DFT results

According to hybrid DFT (HSE06), a Mn substitutional on Ti (MnTi) in anatase TiO2 (lowest-energy configuration for each charge state) (remark: the supercell may bias an open shell's anisotropy; not checked against measurements) has a variation in defect formation energy with Fermi level at the top of the valence band, charge state -2, isotropic volume change of -1.5% of 142 meV, a strain-induced shift in formation energy under -2% in-plane biaxial strain on (001), q = -2, EF = E_VBM of 364 meV and a ΔEf (q = -2, EF = E_VBM) at -1% strain under uniaxial stress along [100] of 80 meV.